compound & space group & method & result \\
\hline
monoclinic Hf$_{2}$NbN$_{3}$ & C2/m & r2SCAN & permittivity at 633 nm (ε1) -19; permittivity at 633 nm (ε2) 12 \\
Y2ZnSe & R-3m & r2SCAN & states at the Fermi level per eV per atom of its element (Y 4d) 0.78; states at the Fermi level per eV per atom of its element (Zn 3d) 0.013; states at the Fermi level per eV per atom of its element (Se 4p) 0.088 \\
rhombohedral Pt$_{6}$AgIn$_{8}$ & R$\bar{3}$ & r2SCAN & permittivity at 633 nm (ε1) -2.2; permittivity at 633 nm (ε2) 23 \\
(NH4)2PaF7 & P21/c & r²SCAN+rVV10 & mean Bader charge (N) -1.16 e; mean Bader charge (H) 0.51 e; mean Bader charge (Pa) 3.32 e; mean Bader charge (F) -0.73 e \\
Mn3O(SeO3)3 & C2/m & r²SCAN+U & bulk modulus 45 GPa \\
Ga4SnS7 & Pc & r²SCAN shifted to the HSE06 gap & refractive index at 589 nm (along b) 2.48; refractive index at 589 nm (at 4° from a) 2.50; refractive index at 589 nm (nearly perpendicular to the ab plane) 2.57 \\
monoclinic C$_{15}$H$_{14}$O$_{7}$ & P2$_{1}$ & r²SCAN+rVV10 & volume 9.2 Å³/atom \\
HfIr2Si2 & P4/nmm & r2SCAN & interband ε2 (3 eV) 17; interband ε2 (5 eV) 9.7 \\
monoclinic La$_{6}$As$_{2}$PS$_{3}$ & C2/m & r²SCAN+rVV10 & permittivity at 633 nm (ε1) 5.1; permittivity at 633 nm (ε2) 1.0 \\
triclinic AuGeTe & P1 & r²SCAN+rVV10 & colour CIELAB (L*) 75; colour CIELAB (a*) 0.00; colour CIELAB (b*) 1; colour CIELAB (C*) 1 \\
tetragonal Ca$_{2}$Mg$_{5}$As$_{3}$N$_{2}$ & I4/mmm & r2SCAN & mean interband ε2 from 800 to 2500 nm 7.1 \\
monoclinic KTl$_{3}$U$_{2}$S$_{6}$ & C2/m & r²SCAN+rVV10 & mean Bader basin volume (K) 20.1 Å³; mean Bader basin volume (Tl) 31.2 Å³; mean Bader basin volume (U) 20.1 Å³; mean Bader basin volume (S) 29.7 Å³ \\
hexagonal Zr$_{6}$CoGe$_{2}$ & P$\bar{6}$2m & r2SCAN & electrons per atom (filled shells, Zr 4d) 3.1; band centre from the Fermi level (filled shells, Zr 4d) -1.59 eV; electrons per atom (filled shells, Co 3d) 7.8; band centre from the Fermi level (filled shells, Co 3d) -2.00 eV; electrons per atom (filled shells, Ge 4s) 1.4; band centre from the Fermi level (filled shells, Ge 4s) -8.71 eV \\
rhombohedral La$_{3}$GdHf$_{4}$O$_{14}$ & R$\bar{3}$m & r2SCAN & electron density of states mass 6.3 m_e; effective density of conduction states at 300 K 3.9e+20 per cm³; distance to the next conduction band of its spin 0.00 eV; distance to the conduction bottom of the other spin 0.40 eV; hole mass 1.6 m_e; hole density of states mass 3.0 m_e \\
CaMg2Pd9 & P4/mmm & r2SCAN & width of hyperbolic range 0.00 eV; mean interband ε2 from 800 to 2500 nm 34 \\
Sc8AsTe4Se3 & R-3m & r2SCAN & resistivity times mean free path along worst axis 48.3 ×10⁻¹⁶ Ω m² \\
KAg2(SeO3)2 & P-1 & r2SCAN & mean Bader charge (K) 0.87 e; mean Bader charge (Ag) 0.85 e; mean Bader charge (Se) 2.01 e; mean Bader charge (O) -1.10 e \\
trigonal Pb$_{3}$Ga$_{3}$SbSi$_{2}$O$_{14}$ & P321 & r2SCAN & electrons per atom (filled shells, Pb 6s) 1.9; band centre from the valence band top (filled shells, Pb 6s) -5.15 eV; electrons per atom (filled shells, Pb 6p) 0.8; band centre from the valence band top (filled shells, Pb 6p) -3.05 eV; electrons per atom (filled shells, Ga 4s) 0.5; band centre from the valence band top (filled shells, Ga 4s) -6.38 eV \\
tetragonal MgGa$_{6}$Al & P4/mmm & r2SCAN & volume 19.0 Å³/atom \\
tetragonal K$_{2}$BaAm$_{2}$O$_{7}$ & I4/mmm & r2SCAN & sizes of spin moments (with spin-orbit coupling, Am) 3.57 μB \\
tetragonal Y$_{2}$Ni$_{4}$InSi$_{3}$ & P$\bar{4}$m2 & r2SCAN & bulk modulus 137 GPa \\
monoclinic K$_{2}$Zn$_{2}$MnS$_{4}$ & C2/m & r2SCAN & calculated least direct gap 1.86 eV \\
triclinic AgPtF$_{6}$ & P$\bar{1}$ & r2SCAN & bulk over shear modulus 2.71; longitudinal sound speed 2.86 km/s; transverse sound speed 1.42 km/s; mean sound speed 1.60 km/s; Debye temperature 199 K; minimum lattice thermal conductivity 0.56 W/(m K) \\
monoclinic Ca$_{6}$P$_{2}$N & P2$_{1}$/c & r²SCAN+rVV10 & mean Bader charge (Ca) 1.26 e; mean Bader charge (P) -2.29 e; mean Bader charge (N) -2.06 e \\